Computed values

compound & space group & functional & result \\
\hline
O6Ta2Ti & P42/mnm & r2SCAN+U & heat of formation -3.1 eV/atom \\
B3F10NO & P1 & r2SCAN+rVV10 & volume per atom 12 Å³/atom \\